DFT results

amorphous In-Zn oxide (In:Zn = 5:1), O atom (bonded to 4 In; 3.96 Å from the defect) at two interstitial H from a split H2 (charge 0; as one H on metal and a hydroxyl; the metals nearest to either H are In at 1.8 Å, Zn at 2.3 Å, In at 2.6 Å, In at 2.8 Å and In at 3.2 Å); HSE06 on r2SCAN geometries (remark: such values missed their lab check; a learned potential made the glass); nuclear quadrupole coupling constant C_Q of ¹⁷O 2.02 MHz
amorphous multicomponent oxide with In, Ga and Zn cations in a mole ratio of 3:1:1, O atom (bonded to 3 In and 1 Zn; 2.73 Å from the defect) at interstitial H (charge -1; as H on metal; nearest metals In at 1.8 Å, In at 2.3 Å, In at 2.7 Å, In at 3.0 Å and Ga at 3.2 Å); r2SCAN meta-GGA (remark: such values missed their lab check; a learned potential made the glass; usually not the lowest form at this charge); nuclear quadrupole coupling constant C_Q of ¹⁷O 2.89 MHz; η (EFG) 0.26
amorphous In-Ga-Zn oxide (In:Ga:Zn = 5:1:6), O atom (bonded to 4 Zn at 1.88 to 2.01 Å), defect-free, quenched sample 6; r2SCAN with semicore states (remark: such values missed their lab check; a learned potential made the glass); nuclear quadrupole coupling constant C_Q of ¹⁷O 2.57 MHz
amorphous multicomponent oxide with In, Ga and Zn cations in a mole ratio of 1:1:4, O atom (bonded to 1 Ga and 2 Zn at 1.83 to 1.96 Å) (the higher in coupling of 2 such), defect-free quenched configuration #5; r2SCAN with semicore states (remark: such values missed their lab check; a learned potential made the glass); nuclear quadrupole coupling constant C_Q of ¹⁷O 5.17 MHz
amorphous In-Zn-O with In:Zn = 2:1, O atom (bonded to 2 In and 2 Zn; 2.87 Å from the defect) at interstitial H (charge -1; as H on metal; nearest metals In at 1.9 Å, In at 2.0 Å, Zn at 2.5 Å, Zn at 2.8 Å and In at 3.0 Å); HSE06 on r2SCAN geometries (remark: such values missed their lab check; a learned potential made the glass; usually not the lowest form at this charge); nuclear quadrupole coupling constant C_Q of ¹⁷O -1.77 MHz
amorphous multicomponent oxide with In, Ga and Zn cations in a mole ratio of 5:1:3, O atom (bonded to 4 In at 2.10 to 2.42 Å), defect-free quenched configuration #5; r2SCAN with semicore states (remark: such values missed their lab check; a learned potential made the glass); nuclear quadrupole coupling constant C_Q of ¹⁷O 0.92 MHz
amorphous multicomponent oxide with In, Ga and Zn cations in a mole ratio of 3:2:1, O atom (bonded to 2 In, 1 Ga and 1 Zn; to 1 In, 1 Ga and 1 Zn without the defect; 2.92 Å from the defect) at an O vacancy holding two H (charge 0; as two H on metals; the missing O was bonded to 1 In, 1 Ga and 1 Zn; nearest metals Ga at 1.8 Å, Zn at 1.9 Å, In at 2.2 Å, Ga at 3.2 Å and Ga at 3.5 Å); HSE06 on r2SCAN geometries (remark: such values missed their lab check; a learned potential made the glass; the sign means little, as η is near 1); nuclear quadrupole coupling constant C_Q of ¹⁷O 3.62 MHz
amorphous In-Zn-O with In:Zn = 1:5, O atom (bonded to 1 In and 2 Zn; 3.05 Å from the defect) at interstitial H (charge -1; as a hydroxyl; nearest metals Zn at 2.3 Å, Zn at 2.5 Å, Zn at 2.5 Å, Zn at 2.5 Å and In at 2.8 Å); r2SCAN meta-GGA (remark: such values missed their lab check; a learned potential made the glass; it may ionize in a larger cell; metals trap two of the electrons, and in HSE06 such forms are almost never as stable as charge +1; includes a lasting rearrangement of the glass); nuclear quadrupole coupling constant C_Q of ¹⁷O 3.47 MHz; η (EFG) 0.16
amorphous In-Ga oxide (In:Ga = 1:5), O atom (bonded to 3 Ga at 1.85 to 1.95 Å), defect-free, quenched sample 7; LAK on r2SCAN geometries (remark: such values missed their lab check; a learned potential made the glass); nuclear quadrupole coupling constant C_Q of ¹⁷O 6.28 MHz
amorphous InGaZnO4 of low density (5.24 g/cm³), O atom (bonded to 2 In, 1 Ga and 1 Zn; 3.38 Å from the defect) at an O vacancy (charge +2; the missing O was bonded to 1 In, 1 Ga and 1 Zn; nearest metals Ga at 2.4 Å, In at 2.5 Å, Zn at 2.6 Å, Ga at 2.8 Å and Zn at 3.3 Å); r2SCAN meta-GGA (remark: such values missed their lab check; a learned potential made the glass); nuclear quadrupole coupling constant C_Q of ¹⁷O -2.11 MHz; η (EFG) 0.62
amorphous Ga-Zn-O with Ga:Zn = 1:1, O atom (bonded to 1 Ga and 3 Zn; 2.68 Å from the defect) at an O vacancy holding one H (charge +1; as H on metal; the missing O was bonded to 2 Ga and 1 Zn; nearest metals Ga at 1.6 Å, Ga at 2.0 Å, Zn at 2.5 Å, Zn at 3.1 Å and Zn at 3.3 Å); HSE06 on r2SCAN geometries (remark: such values missed their lab check; a learned potential made the glass; the sign means little, as η is near 1); nuclear quadrupole coupling constant C_Q of ¹⁷O 2.58 MHz
amorphous Ga-Zn-O with Ga:Zn = 1:5, O atom (bonded to 4 Zn; 3.24 Å from the defect) at interstitial H (charge -1; as H on metal; nearest metals Zn at 1.6 Å, Zn at 1.8 Å, Zn at 3.0 Å, Zn at 3.0 Å and Zn at 3.2 Å); HSE06 on r2SCAN geometries (remark: such values missed their lab check; a learned potential made the glass; usually not the lowest form at this charge); nuclear quadrupole coupling constant C_Q of ¹⁷O -2.35 MHz
amorphous In-Zn-O with In:Zn = 1:2, O atom (bonded to 2 In and 2 Zn; 3.73 Å from the defect) at an O vacancy (charge +2; the missing O was bonded to 1 In and 3 Zn; nearest metals Zn at 2.3 Å, In at 2.4 Å, Zn at 2.8 Å, Zn at 2.9 Å and Zn at 3.0 Å); HSE06 on r2SCAN geometries (remark: such values missed their lab check; a learned potential made the glass); nuclear quadrupole coupling constant C_Q of ¹⁷O 2.85 MHz
amorphous multicomponent oxide with In, Ga and Zn cations in a mole ratio of 2:1:3, O atom (bonded to 1 In and 3 Zn; 3.61 Å from the defect) at an O vacancy holding one H (charge -1; as H on metal; the missing O was bonded to 1 In and 3 Zn; nearest metals Zn at 2.0 Å, Zn at 2.2 Å, In at 2.2 Å, Zn at 2.4 Å and Zn at 3.2 Å); HSE06 on r2SCAN geometries (remark: such values missed their lab check; a learned potential made the glass; it may ionize in a larger cell; metals trap two of the electrons, and in HSE06 such forms are almost never as stable as charge +1); nuclear quadrupole coupling constant C_Q of ¹⁷O -1.34 MHz
amorphous Ga-Zn oxide (Ga:Zn = 5:1), O atom (bonded to 3 Ga and 1 Zn; 2.26 Å from the defect) at an O vacancy holding one H (charge -1; as H on metal; the missing O was bonded to 3 Ga; nearest metals Ga at 1.6 Å, Ga at 1.7 Å, Ga at 2.1 Å, Ga at 3.2 Å and Ga at 3.6 Å); HSE06 on r2SCAN geometries (remark: such values missed their lab check; a learned potential made the glass; metals trap two of the electrons); nuclear quadrupole coupling constant C_Q of ¹⁷O 4.63 MHz
amorphous In-Ga-O with In:Ga = 1:1, O atom (bonded to 2 In and 1 Ga; 3.85 Å from the defect) at an O vacancy (charge +2; the missing O was bonded to 2 In and 2 Ga; nearest metals Ga at 2.0 Å, Ga at 2.1 Å, In at 2.4 Å, In at 2.5 Å and Ga at 3.2 Å); HSE06 on r2SCAN geometries (remark: such values missed their lab check; a learned potential made the glass); nuclear quadrupole coupling constant C_Q of ¹⁷O 5.12 MHz